A Ga atom (neighbours O at 1.82, 1.90, 1.93 and 2.16 Å; H at 1.79 Å; nearest metal Zn at 2.99 Å; 1.79 Å from the defect) at an O vacancy holding one H (charge +1; as H on metal; the missing O was bonded to 1 In, 2 Ga and 1 Zn; nearest metals Ga at 1.9 Å, Zn at 2.1 Å, In at 2.3 Å, Ga at 2.5 Å and Ga at 2.9 Å) in amorphous InGaZnO4 (a-InGaZnO4) was studied in DFT-r2SCAN (remark: not checked against measurements; a learned potential made the glass; without the cell's charged background, about 0.2 eV higher per unit of positive charge; with the core hole its sign may differ), where its initial-state Ga 1s binding-energy shift (relative to its element's mean in the defect-free film) equals 0.36 eV and its initial-state Ga 1s binding-energy shift (relative to the same atom without the defect) equals 0.21 eV.